{"formula": "GaAs", "sg": "F-43m", "case": "(111) nanotwin three interplanar spacings thick, upper and lower faces combined", "xc": "r2SCAN", "remark": "not checked against measurements", "fault energy per unit area [mJ/m²]": 50.4, "unrelaxed fault energy [mJ/m²]": 52.2}
{"formula": "InAs", "sg": "P63mc", "case": "extrinsic-type stacking fault on the (0001) plane", "xc": "PBEsol on r2SCAN geometries", "remark": "not checked against measurements", "fault energy per unit area [mJ/m²]": -47.9}